First-principles data

SiO2/Si(001) interface with a nearby oxygen vacancy, 5.9 Å into the amorphous SiO2 from interface 1, total charge 0, reaction: Si-Si + HCl → Si-Cl + H-Si
functional: HSE06 hybrid DFT
remark: one path at one site in one model; an end point may not be fully relaxed; may include a change elsewhere in the stack; not checked against measurements
energy change from the isolated neutral site and gaseous HCl to the initial state: 0.63 eV
apparent reaction barrier measured from the isolated neutral site and gaseous HCl: 2.67 eV
final-state energy relative to the isolated neutral site and gas-phase HCl: 1.10 eV